Simulation summary

Q: What does LC-ωPBE give for Ga2BP3 [Cmc2_1, #36] (+1.5% uniaxial strain along [010], other dimensions held)?
A: The computed smallest direct gap is 6.697 eV.